Simulation summary

Crystal	Symmetry	Method	Remark	Maximum zone-center phonon frequency (no LO-TO splitting) [cm⁻¹]
HfMo₆P₄	P6̄m2	MACE-MPA-0 (machine-learned potential)	without LO-TO splitting	342